Simulation summary

When Ag₂As₂S₃TeSe₂ (Cm, No. 8) is calculated with DFT-PBE (remark: doubtful: the cell and its end members may not have kept one structure), the energy relative to the composition-weighted average of Ag₂As₂S₃Te₃ and Ag₂As₂S₃Se₃ in their Cm forms is 0.779 meV per atom.